{"formula": "clean Ir(111)", "case": "band of the symmetric C-H stretch of CH3 bonded to C (the lower in wavenumber of 2 such; one mode per cell) at the reacting site before the step ZnEt* → Zn* + Et* (earlier: ZnEt2 dissociates at its bond to Et), cell covering 1.0 square nanometres", "xc": "rev-vdW-DF2", "average length of the bonds undergoing the stretching vibration [Å]": 1.108}
{"formula": "β-Si₃N₄(0001) with 6.0 NH₂/nm² and 6.0 NH/nm²", "case": "band of the Si-N stretch of NH2 bonded to Si (2 modes per cell) at the reacting site before the step N-H* + SiMe3Cl → N-SiMe2Cl* + CH4, cell covering 1.5 square nanometres", "xc": "rev-vdW-DF2", "average length of the bonds undergoing the stretching vibration [Å]": 1.741}
{"formula": "clean AlN(101̄0)", "case": "band of the antisymmetric Al-N stretch of N bonded to three Al and Hf (mixed with the Hf-N stretch of N bonded to three Al and Hf; the highest in wavenumber of 3 such; one mode per cell) at the reacting site after the step Hf(NMe2)4 → Hf(NMe2)3* + NMe2*, cell covering 0.9 square nanometres", "xc": "rev-vdW-DF2", "remark": "the product may have lower forms", "average length of the bonds undergoing the stretching vibration [Å]": 1.889}
{"formula": "bare Ru(0001)", "case": "band of the symmetric C-H stretch of CH3 bonded to O (one mode per cell) at the reacting site before the step OMe* → O* + CH3* (earlier: OMe is adsorbed alone), 1.0 nm² cell", "xc": "PBEsol", "average length of the bonds undergoing the stretching vibration [Å]": 1.103}
{"formula": "(101) surface of α-cristobalite SiO₂ with 4.9 Q³ silanols/nm²", "case": "band of the antisymmetric C-H stretch of CH3 bonded to N (the higher in wavenumber of 2 such; 4 modes per cell) at the reacting site after the step O-SiMe3* + SiH(NMe2)3 → O-SiH(NMe2)2* + SiMe3(NMe2) (earlier: SiMe3(NMe2) binds at O-H and loses NMe2 as HNMe2), cell covering 1.6 square nanometres", "xc": "PBEsol", "remark": "the product may have lower forms", "average length of the bonds undergoing the stretching vibration [Å]": 1.103}
{"formula": "amorphous InGaZnO4 with 6.9 OH per nm²", "case": "band of the In-O stretch of OH bonded to In and Zn (mixed with the Al-O stretch of O bonded to Al, Ga and In; Ga-O stretch of O bonded to Al, Ga and In; 2 modes per cell) at the reacting site after the step O-H* + O-AlMe2* → (O)2AlMe* + CH4 (earlier: AlMe3 monomer binds at O-H and loses Me as CH4), 1.2 nm² cell", "xc": "PBEsol", "remark": "one small patch, and a learned potential made the glass; another conformer than in r2SCAN+rVV10; the product may have lower forms", "average length of the bonds undergoing the stretching vibration [Å]": 2.080}
{"formula": "fully passivated Ge(100)-2×1 with one SH on each dimer atom along one side of the row and one H on each along the other", "case": "band of the S-H stretch of weakly hydrogen-bonded SH bonded to Ge (the lower in wavenumber of 2 such; one mode per cell) at the reacting site after the step S-H* + Hf(NMe2)4 → S-Hf(NMe2)3* + HNMe2, cell covering 1.3 square nanometres", "xc": "PBEsol", "remark": "the product may have lower forms", "average length of the bonds undergoing the stretching vibration [Å]": 1.383}
{"formula": "Si(100)-(2×1), with one OH and one H on each dimer, and every OH on the same side of the row", "case": "band of the Hf-Cl stretch of Cl bonded to Hf (3 modes per cell) at the reacting site before the step O-H* + O-HfCl3* → (O)2HfCl2* + HCl (earlier: HfCl4 binds at O-H and loses Cl as HCl), 1.2 nm² cell", "xc": "rev-vdW-DF2", "average length of the bonds undergoing the stretching vibration [Å]": 2.356}
{"formula": "θ-TaN(0001), with a full layer of NH in the places of the next N", "case": "band of the symmetric Ta-N stretch of NH bonded to three Ta (mixed with the skeletal bend at NH bonded to three Ta; 11 modes per cell), 0.9 nm² cell", "xc": "rev-vdW-DF2", "remark": "an idealized termination", "average length of the bonds undergoing the stretching vibration [Å]": 2.100}
{"formula": "TiN(111) slab with a full monolayer of NH at the lattice sites of the next N layer", "case": "band of the antisymmetric Ti-N stretch of NH bonded to three Ti (mixed with the antisymmetric Ti-N stretch of N bonded to Mo and three Ti; 13 modes per cell) at the reacting site after the step N-H* + MoO2Cl2 → N-MoO2Cl* + HCl, cell covering 0.9 square nanometres", "xc": "PBEsol", "remark": "an idealized termination; the product may have lower forms", "average length of the bonds undergoing the stretching vibration [Å]": 2.024}
{"formula": "clean Mo(110)", "case": "band of the symmetric Mo-Cl stretch of Cl bonded to three Mo (mixed with the symmetric W-Cl stretch of Cl bonded to Mo and W; one mode per cell) at the reacting site after the step WCl5 → WCl4* + Cl*, cell covering 1.1 square nanometres", "xc": "rev-vdW-DF2", "remark": "the product may have lower forms", "average length of the bonds undergoing the stretching vibration [Å]": 2.492}
{"formula": "surface-hydroxylated α-Al₂O₃(0001) with bridge-bonded OH at an areal density of 15.3 nm⁻²", "case": "band of the symmetric Al-O stretch of O bonded to three Al (mixed with the rock of CH3 bonded to Al; one mode per cell) at the reacting site after the step O-SiMe3* + AlMe3 → O-AlMe2* + SiMe4 (earlier: SiMe3(NMe2) binds at O-H and loses NMe2 as HNMe2), cell covering 1.4 square nanometres", "xc": "r²SCAN+rVV10", "remark": "the product may have lower forms", "average length of the bonds undergoing the stretching vibration [Å]": 1.804, "Cartesian spring constant between the bonded atoms along the internuclear axis [eV/Å²]": 11.0}
{"formula": "4H-SiC(0001), with one OH on each top Si atom", "case": "band of the Si-O stretch of O bonded to Hf and Si (mixed with the Si-O stretch of OH bonded to Si; one mode per cell) at the reacting site after the step O-H* + HfCl4 → O-HfCl3* + HCl, 1.0 nm² cell", "xc": "PBEsol", "remark": "an idealized termination; the product may have lower forms", "average length of the bonds undergoing the stretching vibration [Å]": 1.634}
{"formula": "adsorbate-free Si₀.₅Ge₀.₅(001)-2×1", "case": "band of the Si-H stretch of SiH bonded to two Ge and Si (one mode per cell) at the reacting site after the step Si2H6(g) → Si2H5* + H* (at the two atoms of one dimer (bare Si and bare Si)), cell covering 2.5 square nanometres", "xc": "rev-vdW-DF2", "remark": "the product may have lower forms", "average length of the bonds undergoing the stretching vibration [Å]": 1.507}
{"formula": "hydroxylated (1̄11)-oriented monoclinic HfO₂ surface with 2.3 × 10¹⁴ terminal and 2.3 × 10¹⁴ bridging OH per cm²", "case": "band of the antisymmetric C-H stretch of CH3 bonded to C (2 modes per cell) at the reacting site after the step O-H* + Ru(EtCp)(dmpd) → O-Ru(EtCp)* + Hdmpd (dmpd = 2,4-dimethylpentadienyl), cell covering 1.3 square nanometres", "xc": "PBEsol", "remark": "the product may have lower forms", "average length of the bonds undergoing the stretching vibration [Å]": 1.103}
{"formula": "clean W(110)", "case": "band of the C-H stretch of CH bonded to two C and W (mixed with the C-H stretch of CH bonded to two C and two W; the 3rd highest in wavenumber of 3 such; one mode per cell) at the reacting site after the step aniline → NHPh* + H* (aniline dissociates at a bond to H), cell covering 1.1 square nanometres", "xc": "PBEsol", "remark": "the product may have lower forms", "average length of the bonds undergoing the stretching vibration [Å]": 1.108}